formula, symmetry, system, theory, remark, result
the reaction SiClCH3* → SiCH3* + Cl* on Si-terminated NiSi2(111), -, -, rev-vdW-DF2, this method missed its lab check, activation energy from the adsorbed reactant 0.20 eV
the reaction TiCpCl2* + Al(CH3)2Cl2* → Ti(CH3)CpCl2* + Al(CH3)Cl2* on Al-terminated Al3Ti(110), -, -, harmonic transition-state theory on r2SCAN+rVV10//rev-vdW-DF2, "the same calculation in rev-vdW-DF2 missed its lab check on barriers; may include the slab's own magnetism; only an estimate, as no saddle converged; further bonds break past the saddle", "log10 of the forward rate constant in s⁻¹ at 200 °C, per site at unit coverages -10.8; log10 of the forward rate constant in s⁻¹ at 300 °C, per site at unit coverages -6.8; log10 of the forward rate constant in s⁻¹ at 400 °C, per site at unit coverages -4.1"
isolated system of one neutral sodium atom and one neutral lead atom, -, "lowest electronic state found, relative to the separate atoms", scalar-relativistic Hartree-Fock, not checked against measurements, pair interaction energy at an interatomic distance of 0.6 Å 773.9 eV; pair interaction energy at an interatomic distance of 0.7 Å 462.5 eV; pair interaction energy at an interatomic distance of 0.8 Å 291.9 eV
aqueous Al-Sb scission with HF as the etching species (Al(OH)2(H2O)-SbH2 cluster for AlSb), -, "3 further explicit waters, etchant at 1 mol/L, a path on which the metal first binds the new group", ωB97M-V/C-PCM//B3LYP-D4, this method missed its lab check; includes the metal's uptake of water; the metal may hold too few waters, "free energy of the pre-reaction complex with respect to the isolated reactants at 25 °C -20.5 kJ/mol; free energy of TS1 (Al–F formation with H transfer) relative to the isolated reactants at 25 °C 21.4 kJ/mol; ΔG for forming the first intermediate, with the bond unbroken and a new non-water ligand on the metal, from the separate reactants at 25 °C -52.3 kJ/mol; free energy of the second transition state (Al–Sb bond breaking) relative to the isolated reactants at 25 °C -23.8 kJ/mol; Gibbs energy of the second intermediate relative to the separated reactants (with the bond broken and a new group other than water on the metal, 25 °C) -34.0 kJ/mol; ΔG‡ for H transfer via TS3 measured from the separated reactants at 25 °C -29.4 kJ/mol"
amorphous InGaZnO4 (cooled at 270 K/ps), -, "In atom (bonded to 5 O; 3.99 Å from the defect) at interstitial H (charge -1; as H on metal; nearest metals Ga at 1.6 Å, Zn at 2.3 Å, Zn at 2.5 Å, In at 3.1 Å and Ga at 3.1 Å)", r2SCAN, "such values missed their lab check, which had only other elements; a learned potential made the glass; usually not the lowest form at this charge", C_Q(¹¹⁵In) 315 MHz; asymmetry ηQ of the quadrupole coupling tensor 0.59
interstitial Co solute atom in hydrogenated amorphous silicon carbonitride SiCN:H (39% H), -, "charge 0, mean over cells' lowest sites", r2SCAN, the glass is a bond-switching model, electrons lost by Co according to Bader charge analysis 0.45 e; total spin moment of the cell 1.5 μ_B
one N atom replacing one O atom in amorphous In-Ga-Zn oxide (In:Ga:Zn atomic ratio 3:1:2), -, "at an O site originally bonded to Ga at 1.88 Å, Zn at 2.01 Å, In at 2.10 Å, In at 2.16 Å", r2SCAN, "a learned potential made the glass; not checked against measurements, and a related check on crystals missed; a single hole may be bound too weakly; one site in one model; may include the glass's own relaxation", correlation energy U including structural relaxation -0.65 eV
Al2Ca, Fd-3m, Al vacancy, RPBE + transition-state theory with r2SCAN vibrations, the same calculation in r2SCAN missed its lab check on diffusion in compounds, log10 of the defect diffusion coefficient in cm²/s at 300 °C -8.4
zinc-blende GeSi, F-43m, "interstitial O, ordered model, neutral", PBEsol, "from a small supercell, whose images affect the defect strongly; rough, as an atom is too loosely held to be harmonic", on-site force constant of O along the softest direction 0.7 eV/Å²; middle eigenvalue of the on-site force-constant matrix of O 4.3 eV/Å²; on-site force constant of O along the stiffest direction 46.9 eV/Å²
*SiFI → *SiI + *F on C54-TiSi2(111) (Si-terminated), -, -, RPBE//rev-vdW-DF2, not checked against measurements, "surface reaction energy ΔE, each adsorbate in its own cell 0.17 eV"
a-Si3N4 with 4.3 NH2/nm² and 4.3 NH/nm², -, "reaction N-H* + TaCl5 → N-TaCl4* + HCl, 1.16 nm² cell", HSE06-D3(BJ)//r2SCAN+rVV10, r2SCAN+rVV10 missed its lab check on barriers; includes a surface proton's move; its edge-sharing tetrahedra may be unusually reactive; one patch of a glass that a learned potential made; the slab has a lower form, energy barrier with respect to the adsorbed state 1.04 eV
Ir(C2H4) adsorbed on Ir(211), -, -, rev-vdW-DF2, -, shortest Ir(adsorbate)–Ir(surface) bond length 2.56 Å; maximum Ir-C bond length within the adsorbate 2.15 Å; C–H bond length in the adsorbate 1.09 Å; intra-adsorbate C–C bond length 1.43 Å
the gas-phase dissociative ionization e⁻ + C6H5F → C6H4F (SMILES Fc1[c]cccc1) + H⁺ + 2 e⁻, -, parent molecule: fluorobenzene, CCSD(T)//ωB97X-D3(BJ), -, thermodynamic threshold energy at 0 K 18.51 eV
interstitial Na in a-SiN:H with 20 at.% H, -, "charge +1, Fermi level at mid-gap, mean over cells' lowest sites", r2SCAN+rVV10 on r2SCAN geometries, not checked against measurements; the glass is a bond-switching model; the guest binds to a flaw of the glass in some cells, incorporation energy with respect to bulk Na -1.20 eV; E_sol (ref. free Na atom) -2.33 eV
In2Se3 monolayer (α-In2Se3 type), -, "at -2% biaxial strain, in a form that is polar, but stacked as AbBaC, on the polar form's lattice", PBEsol, not checked against measurements, energy relative to the polar phase 12.90 meV per 5-atom cell
O_i in a-In-Ga-Zn-O (In:Ga:Zn = 3:1:1), -, "at a site where it rests at charge 0 as a peroxide ion, with O bonded to In at 2.16 Å, In at 2.19 Å, and O bonded to In at 2.16 Å, In at 2.19 Å, Zn at 2.48 Å, Fermi level at the conduction band minimum, against ½O2", HISS, "a learned potential made the glass; not checked against measurements, and a related check on crystals missed; one site in one model", E^f (q = 0) 0.75 eV; E^f (q = -2) -1.16 eV
H2O adsorbed on graphite(0001), -, "coverage 0.77 per nm², intact", r2SCAN+rVV10, -, "deformation energy of the substrate 0.00 eV; distortion energy of the adsorbate, E_dist,ads 0.00 eV; interaction energy of the strained adsorbate and surface in the distortion/interaction analysis -0.14 eV; E_ads,nl (nonlocal dispersion part of the adsorption energy) -0.08 eV; zero-point vibrational energy difference upon adsorption 0.02 eV; maximum harmonic frequency of the adsorbate 3889 cm⁻¹"
bare NiAl(110), -, "C atom (bonded to 2 H, C and Al; one of 2 alike) of intact adsorbed AlEt3, coverage 1.08 per nm²", r2SCAN on r2SCAN+rVV10 geometries, -, ground-state partial charge on C from Bader analysis -0.65 e; Bader charge of C with the core hole (hole charge included) -1.30 e; Bader electrons gained by the adsorbate upon core-hole creation (overestimates the charge transfer) 0.52
gaseous MnO(OH)2, -, name: dihydroxooxomanganese, ωB97X-D3(BJ), -, Hirshfeld charge on Mn 0.61 e; Hirshfeld (stockholder) charge of the terminal O directly attached to the central Mn -0.29 e; Hirshfeld q(OH) per ligand -0.16 e; spin population (Hirshfeld) of the manganese atom 2.89; Hirshfeld spin population on the terminal O atom bonded to the central Mn -0.05; Hirshfeld spin density on each hydroxide ligand 0.08
Si dopant on the Hf site at the 180° (010) domain wall in orthorhombic Pca2_1 HfO2, -, "with the tetragonal pattern kept and the polar layers in register, charge 0, defect at (0, 0, 0) of the non-polar parent's cell, one defect per 53 Å² of wall, wall moving with oxygen staying in its cation tetrahedron", r2SCAN on r2SCAN+rVV10 geometries, not checked against measurements; the wall slides freely from some places, overall migration barrier of the domain wall past the defect in the easier direction 1.180 eV; overall DW propagation barrier across the defect site (harder direction) 1.180 eV
wurtzite GaN, -, "substitutional germanium on the nitrogen site (Ge_N), charge 0, spin 1/2, about C1 symmetry, nucleus: Ga with 4 N at 1.93 to 1.95 Å, 5.0 Å from the atom with the most spin", r2SCAN on HSE06 geometries, the isotropic part lacks core polarization; in a test radical the isotropic part was over 25% off the all-electron value, "⁶⁹Ga isotropic hyperfine coupling 27.2 MHz; b(⁶⁹Ga) (axial hf term, A∥ = a + 2b) 3.74 MHz"
isolated system of one neutral nitrogen atom and one neutral silicon atom, -, "lowest electronic state found, relative to the separate atoms", scalar-relativistic Hartree-Fock, not checked against measurements, pair interaction energy at an interatomic distance of 0.1 Å 7488.8 eV; pair interaction energy at an interatomic distance of 0.125 Å 5262.6 eV; pair interaction energy at an interatomic distance of 0.2 Å 2366.4 eV; pair interaction energy at an interatomic distance of 0.25 Å 1547.5 eV; pair interaction energy at an interatomic distance of 0.3 Å 1045.0 eV; pair interaction energy at an interatomic distance of 0.35 Å 722.1 eV
beta-Ga2O3, -, "substitutional carbon on the gallium site (C_Ga), on the 4i site with 4 O neighbours at a mean 1.85 Å, with the pure elements as reservoirs", rev-vdW-DF2 with HSE06 band edges, not checked against measurements, ΔHf (EF = E_VBM + Eg/2) 2.72 eV; favored charge state for the Fermi level at the gap center 1 e
Hf(SH)2⁻ + SH channel of dissociative attachment to Hf(SH)3 in the gas phase, -, -, PBE0-D3(BJ)//ωB97X-D3(BJ), not checked against measurements, thermodynamic threshold energy at 0 K 2.79 eV
the aqueous cleavage of the Si-Ge bond of SiH(GeH3)F-GeH3 (a cluster model of SiGe) by water, -, "3 further explicit waters, in pure water, associative path", ωB97M-V/SMD//B3LYP-D4, "this method missed its lab check; in ωB97M-V/SMD it lies below a neighboring minimum, so is no barrier from that side", free energy of TS1 with respect to the isolated reactants at 25 °C (Si–O formation with 2 H transfers) 67.2 kJ/mol; ΔG‡ for H transfer via TS3 measured from the separated reactants at 25 °C 59.1 kJ/mol
reaction of Pt(CH2CHCH2)2 with CH3OH to form Pt(CH2CHCH2)(CH3O) and CH3CHCH2 in the gas phase, -, -, PW6B95-D3(BJ)//ωB97X-D3(BJ), the same calculation in ωB97M-V missed its lab check on activation energies; the saddle lies below the separated products, "enthalpy of activation at 298 K (singlet pathway, from separated reactants) 65.4 kJ/mol"
CH3CH(CH2)CH3(a) → CH3C(CH2)CH3(a) + H(a) on CoAl(110)-Al/Co, -, -, RPBE//rev-vdW-DF2, not checked against measurements, "surface reaction energy ΔE, each adsorbate in its own cell -0.38 eV"
parallel bilayer of BN with its upper layer shifted 5/12 of the cell's long diagonal from Ab Ab stacking, -, "under a vertical pressure of 2 GPa, sites lettered from the bottom, anions in capitals, Ab Bc is at 1/3", r2SCAN+rVV10, not checked against measurements, energy (enthalpy) relative to Ab Bc stacking 3.83 meV per unit cell; van der Waals gap (distance between facing atomic planes) 3.165 Å; change in electrostatic potential from the bottom vacuum to the top vacuum 115.2 mV
clean (0001) surface of ruthenium, -, "dichlorobis(cyclopentadienyl)hafnium adsorbed on a full inhibitor layer of bis(dimethylamino)dimethylsilane (bound by SiMe2(NMe2)2 → SiC6H17N2* + ½ H2; 1.9 per nm²), 1.57 nm² cell, gas at 10 Pa", transition-state theory on optB88-vdW//r2SCAN+rVV10, not checked against measurements; with estimated vibrations, "log10 θeq of the intact molecule at 250 °C, neglecting reactions -6.9"
gas-phase reaction Al(C2H5)2(dmap) → Al(CH3N(CH3)CHCH(CH3)O)(C2H5) + C2H6, -, dmap: 1-dimethylamino-2-propoxide, rev-vdW-DF2//PBE0-D3(BJ), not checked against measurements, reaction enthalpy at 298 K 141.6 kJ/mol
methyl-functionalized amorphous SiO2 (model of SiOCH) with 2.8 Si-CH3/nm² and 1.4 OH/nm², -, "reaction O-H* + HfCl4 → O-HfCl3* + HCl at a full inhibitor layer of (dimethylamino)trimethylsilane (bound by SiMe3(NMe2) + H* → SiC3H9* + C2H7N; 0.7 per nm²), 1.45 nm² cell", r2SCAN+rVV10, one patch of a glass that a learned potential made; the slab may have a lower form, reacting H···Cl separation at the transition state 1.43 Å; reacting Hf···O separation at the transition state 2.02 Å; reacting O···H separation at the transition state 1.40 Å; reacting Hf···Cl separation at the transition state 2.79 Å
hydroxylated monoclinic HfO2(-111) slab carrying 2.3 bridging and 2.3 terminal OH groups per square nanometer, -, "band of the torsion of OH bonded to Hf (one mode per cell) at the reacting site before the step O-H* + ZnEt2 → O-ZnEt* + C2H6, 1.3 nm² cell", rev-vdW-DF2, such values missed their lab check in r2SCAN+rVV10, harmonic frequency 528 cm⁻¹